Calculated properties

Task: estimate the DFT (r2SCAN) result for Mo₃RhB₃ (molybdenum rhodium boride) (#63).
Answer: interband contribution to ε2 at 0.5 eV 87, interband contribution to ε2 at 0.75 eV 64, interband contribution to ε2 at 1 eV 54, interband contribution to ε2 at 1.25 eV 45, interband contribution to ε2 at 1.5 eV 41 and interband contribution to ε2 at 2 eV 30

Q: What does DFT (r2SCAN) give for HfMoN (hafnium molybdenum nitride) (#129)?
A: The ρλ figure of merit along the worst transport axis is 15.5 ×10⁻¹⁶ Ω m².

Task: estimate the r²SCAN+U result for Ni₅O₈ (nickel oxide) (#44).
Answer: net magnetization 0.00 μB per atom

Q: What does DFT (r2SCAN) give for Mn₂CrAl intermetallic (#123)?
A: The magnetic polarization J is 0.84 T and the Fermi-level spin polarization is -30 %.

Task: estimate the DFT (r2SCAN) result for Y₆GaAs₂Se₃ (#12).
Answer: cell volume per atom 24.7 A^3/atom

Task: estimate the r²SCAN+U result for Bi₄CoFe₃O₁₂ (bismuth cobalt iron oxide) (#1).
Answer: C44 36.8 GPa, C55 38.8 GPa, C66 56.4 GPa, C14 11.7 GPa, C15 11.7 GPa and C16 13.3 GPa

Q: What does DFT (r2SCAN) give for Au₂In₂Bi intermetallic (#36)?
A: The volume-normalised absorption cross-section of a small spherical particle in water over 400–700 nm is 9.5 μm²/μm³ and the volume-normalised absorption cross-section of a small spherical particle in water over 700–1350 nm is 2.1 μm²/μm³.

Q: What does DFT (r2SCAN) give for Y₂Pd₃Au₃ intermetallic (#155)?
A: The interband contribution to ε2 at 3 eV is 12 and the interband contribution to ε2 at 5 eV is 8.7.

Q: What does r²SCAN+U shifted to the HSE06 gap give for In₂UBr₂Cl₄ (#12)?
A: The threshold energy for direct absorption of 1 per micrometer is 3.14 eV, the calculated E_onset − Eg is 0.11 eV, the threshold energy for direct absorption of 10 per micrometer is 4.80 eV, the absorption coefficient at 589 nm from direct transitions is 0.00 per μm and the maximum theoretical PV efficiency for a 0.5-micrometer-thick absorber (direct absorption only) is 1.9 %.

Task: estimate the r²SCAN+U shifted to the HSE06 gap result for Mg₂MnNb₂O₈ (magnesium manganese niobium oxide) (#15).
Answer: threshold energy for direct absorption of 1 per micrometer 3.85 eV, calculated E_onset − Eg 0.03 eV, threshold energy for direct absorption of 10 per micrometer 3.94 eV, absorption coefficient at 589 nm from direct transitions 0.00 per μm and maximum theoretical PV efficiency for a 0.5-micrometer-thick absorber (direct absorption only) 0.2 %

Task: estimate the DFT (r2SCAN) result for InGa₂Sn₂ intermetallic (#127).
Answer: real part of the dielectric function at 633 nm -43 and imaginary part of the dielectric constant at a wavelength of 633 nm 26

Task: estimate the DFT (r2SCAN) result for Ti₃Zn₂ intermetallic (#139).
Answer: bare plasma frequency ωpl 3.67 eV, √⟨v_F²⟩ 3.19 ×10⁵ m/s, interconnect figure of merit ρλ 13.1 ×10⁻¹⁶ Ω m², lowest plasma frequency ωp 2.29 eV, ħω_p (max) 4.20 eV and electrical resistivity times electron mean free path (ρ·λ) for transport along the best axis 9.89 ×10⁻¹⁶ Ω m²

Q: What does r²SCAN+rVV10 give for RbAuS (rubidium gold sulfide) (#63)?
A: The S NQCC (absolute value) is 20.3 MHz and the frequency of the uppermost S NQR line is 10.2 MHz.

Task: estimate the DFT (r2SCAN) result for CaPtCuSi₂ (calcium platinum copper silicide) (#119).
Answer: DOS at EF with SOC 0.42 per eV per atom and cohesive energy per atom with spin-orbit coupling (SOC) 4.79 eV/atom

Task: estimate the DFT (r2SCAN) result for Cu₅Ge₂Se₇ (#5) (remark: metallic, and in good metals electrons carry most of the heat).
Answer: B/G ratio 2.50, longitudinal sound velocity 4.36 km s⁻¹, S-wave velocity VS 2.23 km s⁻¹, average sound speed v_avg 2.50 km s⁻¹, T_Debye 268 K and theoretical minimum κL 0.64 W/m-K

Q: What does DFT (r2SCAN) give for Na₄AuPu₃S₈ (sodium gold plutonium sulfide) (#12)?
A: The net magnetization is 0.85 μB per atom.

Task: estimate the r²SCAN+rVV10 result for CsSmCdSe₃ (cesium samarium cadmium selenide) (#63) (remark: 4f levels left out).
Answer: calculated volume deformation potential of the minimum direct band gap -0.79 eV and bulk modulus (K) 24.8 GPa

Q: What does r²SCAN+U give for Na₂CoF₄ (sodium cobalt fluoride) (#55)?
A: The principal EFG component Vzz at the Na site is -0.68 ×10²¹ V/m², the sodium electric field gradient (EFG) asymmetry parameter is 0.86, the Na NQCC (absolute value) is 1.71 MHz, the frequency of the uppermost Na NQR line is 0.956 MHz, the principal EFG component Vzz at the Co site is 8.95 ×10²¹ V/m² and the cobalt electric field gradient (EFG) asymmetry parameter is 0.68.

Task: estimate the hybrid DFT (HSE06) result for LaBi₇Ti₆O₂₄ (lanthanum bismuth titanium oxide) (#1).
Answer: calculated minimum vertical gap between the valence and conduction bands 4.10 eV, calculated band gap with SOC 3.44 eV and calculated Eg^dir (with SOC) 3.75 eV

Q: What does hybrid DFT (HSE06) give for TlBr3 (R-3)?
A: The calculated bandgap is 2.44 eV.

Q: What does DFT (r2SCAN) give for tetragonal Mn3Ge (I4/mmm) (remark: metallic, and in good metals electrons carry most of the heat)?
A: The B/G ratio is 1.46, the longitudinal sound velocity is 5.52 km s⁻¹, the S-wave velocity VS is 3.30 km s⁻¹, the average sound speed v_avg is 3.65 km s⁻¹, the T_Debye is 464 K and the theoretical minimum κL is 1.2 W/m-K.

Q: What does DFT (r2SCAN) give for CaAg6O8 (Fm-3m)?
A: The interband contribution to ε2 at 3 eV is 9.6 and the interband contribution to ε2 at 5 eV is 1.1.

Q: What does r²SCAN shifted to the HSE06 gap give for LuGaO3 (P63/mmc)?
A: The long-wavelength index of refraction is 1.93, the optical permittivity ε_opt is 3.71, the refractive index n (λ = 589 nm) is 1.96, the long-wavelength Δn is 0.026, the Δn(589 nm) is 0.025 and the V-number is 44.

Q: What does DFT (r2SCAN) give for Cu₃Au₅ intermetallic (#65)?
A: The real part of the dielectric function at 633 nm is -9.1 and the imaginary part of the dielectric constant at a wavelength of 633 nm is 7.3.

Task: estimate the DFT (r2SCAN) result for Zr₃TaC₂N₂ (#166).
Answer: volume-normalised absorption cross-section of a small spherical particle in water over 400–700 nm 38 μm²/μm³ and volume-normalised absorption cross-section of a small spherical particle in water over 700–1350 nm 2.2 μm²/μm³

Q: What does DFT (r2SCAN) give for YPd7Bi2 (I4/mmm)?
A: The cell volume per atom is 19.4 A^3/atom.

Task: estimate the DFT (r2SCAN) result for ThCo₉Si₂ (thorium cobalt silicide) (#141).
Answer: smallest cobalt–cobalt separation d_min 2.34 Å, shortest Co–Si distance 2.36 Å and shortest Th–Co distance 3.05 Å

Q: What does r²SCAN+rVV10 give for Rb2UPuS4 (P2/m)?
A: The site-resolved magnetic moment (U) is 2.49 Bohr magnetons and the site-resolved magnetic moment (Pu) is 4.86 Bohr magnetons.

Q: What does DFT (r2SCAN) give for LiTaSiO₅ (#14)?
A: The band gap pressure coefficient is 14.9 meV/GPa, the calculated dE_g/d ln V is -1.97 eV, the calculated volume deformation potential of the minimum direct band gap is -1.97 eV and the bulk modulus (K) is 132 GPa.

Q: What does r²SCAN+rVV10 give for Sr₂La₄As₃O₂ (#139)?
A: The λ at the reflectance dip is 610 nm and the reflectivity at the dip is 23 %.

Task: estimate the DFT (r2SCAN) result for ScPdAu₄ intermetallic (#12).
Answer: smallest gold–gold separation d_min 2.82 Å and shortest Sc–Pd distance 2.82 Å

Q: What does DFT (r2SCAN) give for Y6Fe (Pnma)?
A: The E_form is 0.12 eV/atom.